Computed values

Q: What does HSE06 hybrid DFT give for Pd substituting for Cu in Pt5Cu2Ga [Pbam] (1 in 8)?
A: The N(E) within ~0.4 eV of EF is 0.415 states/eV per atom.

Q: What does HSE06 hybrid DFT give for the point defect Zr_Pd in FeSi-type PdAl (1 in every 16 substituted)?
A: The N(E) within ~0.4 eV of EF is 0.201 states/eV per atom.

Q: What does DFT (PBEsol) give for the neutral point defect Ta_Pt (next to 9 Pt and 3 Ta) in TaPt₇ [C2/m] (32-atom supercell)?
A: The N(E) within ~0.4 eV of EF is 0.683 states/eV per atom.

Task: estimate the AM05 result for TaZn7 [Fm-3m].
Answer: N(E) within ~0.4 eV of EF 0.338 states/eV per atom

Q: What does r²SCAN-L give for the neutral point defect Cᵢ in MgNi₂Al [Fm-3m] (32-atom supercell)?
A: The N(E) within ~0.4 eV of EF is 0.482 states/eV per atom.

Task: estimate the HSE06 hybrid DFT result for a neutral Rh-on-Pt antisite (next to 4 Pt and 8 Rh) in Rh3Pt5 [C2] (32-atom cell).
Answer: N(E) within ~0.4 eV of EF 1.131 states/eV per atom

Q: What does rMS-RPBEl give for the point defect Li_Sn in D019 Ti₃Sn [P6₃/mmc] (1 in every 6 substituted)?
A: The N(E) within ~0.4 eV of EF is 1.108 states/eV per atom.

Task: estimate the HISS result for MgCd₇Ga [Fmm2].
Answer: N(E) within ~0.4 eV of EF 0.297 states/eV per atom and energy relative to the composition-weighted average of MgCd₈ and MgGa₈ in their I4/mmm forms 13.25 meV per atom

Task: estimate the r2SCAN meta-GGA result for Ti₅C₃Si₂ [C2/m].
Answer: N(E) within ~0.4 eV of EF 0.332 states/eV per atom

Q: What does r2SCAN meta-GGA give for a neutral Zr-on-Ru antisite in ScZrRu2 [Fm-3m] (32-atom cell) (remark: doubtful: the average over energy may be far from the value at the Fermi level itself, and can even change the other way)?
A: The N(E) within ~0.4 eV of EF is 0.488 states/eV per atom.

Task: estimate the DFT (PBEsol) result for the point defect Cd_Mg in MgLa₂Y [C2/m] (1 in every 8 substituted).
Answer: N(E) within ~0.4 eV of EF 1.197 states/eV per atom

Task: estimate the r2SCAN meta-GGA result for Fe₃Co₂PtNi₆ [Pmm2].
Answer: N(E) within ~0.4 eV of EF 0.545 states/eV per atom, spin polarization near the Fermi level -48.65 % and maximum local spin moment 3.179 Bohr magnetons

Q: What does EV93 give for Rh₂NiInB [P2/m]?
A: The N(E) within ~0.4 eV of EF is 0.392 states/eV per atom.

Q: What does HSEsol give for a neutral Au vacancy (12-fold site) in Au5AgGa [P4/mmm] (28-atom cell)?
A: The N(E) within ~0.4 eV of EF is 0.268 states/eV per atom.

Q: What does DFT (PBEsol) give for the neutral point defect V_Ga in Mg₃PdGa₂Al₃ [P31m] (27-atom supercell)?
A: The N(E) within ~0.4 eV of EF is 0.371 states/eV per atom.

Q: What does r²SCAN-L give for a neutral Ag-on-Pd antisite (site 1 of 3) in Pd3AgSe6 [R3] (40-atom cell) (remark: doubtful)?
A: The N(E) within ~0.4 eV of EF is 0.487 states/eV per atom.